First-principles data

- ScAu3O6 (#2): PBEsol bulk modulus 114 GPa
- Cs3K2AgSb2 (#166), under biaxial strain of -1.2% in the (10-10) plane: GW (G0W0 from r²SCAN) computed minimum direct band gap 2.339 eV